BiSbS3, atomically thin sheet | GGA-PBE | calculated smallest direct gap: 1.264 eV
Na4SSe in Amm2, #38, lattice fixed to that of Ag4SSe | r²SCAN | hole mass (harmonic mean over directions): 0.645 m_e
VMnB4 in Pmmm, +1.2% biaxial strain in the (100) plane | GGA-PBE | longest distance from Mn to its first shell of neighbours: 2.306 Å | strain normal to the (100) plane: -0.441 %
Ag2Ni3Sn2 in Cm, #8, (010) biaxial strain, ε = -1.5% | GGA-PBEsol | volume: 16.0 Å³/atom
HgZnSe2 in P3m1, P3m1 order with 12% unlike pairs | GGA-PBE | formation energy: -0.42 eV/atom
NiSn in Pnma | r²SCAN+rVV10 | density of states within about 0.2 eV of the Fermi level: 0.268 states/eV per atom
CoCuAl in P3m1, #156 | GGA-PBEsol | lattice constant a: 2.624 Å | lattice constant c: 6.000 Å | density: 6.936 g/cm³ | mean distance to the nearest neighbour: 2.465 Å
GaAlSb2 in P-4m2, #115, (001) biaxial strain, ε = -2% | GGA-PBE (remark: without LO-TO splitting) | highest zone-center phonon frequency: 326 cm-1
Cu6SnSb in Pmm2, +1.5% uniaxial strain along [001] | BLYP (remark: doubtful: it relaxed to a cell whose proportions differ from the given one's by over 8%) | volume: 16.2 Å³/atom
CrSe2 (chromium diselenide) in Pa-3, #205 | MACE-MPA-0 (machine-learned potential) (remark: doubtful: it includes the strain energy of another functional's geometry) | formation energy: -0.40 eV/atom
Si2CGe in P3m1 | revTPSS (remark: doubtful: it includes the strain energy of another functional's geometry) | formation energy: 0.32 eV/atom
NiVSbO6 in Cc, #9 | GGA-PBEsol (remark: not the ground state; doubtful: the gap is so narrow that the bands may be inverted) | mean electron effective mass: 2.20 m_e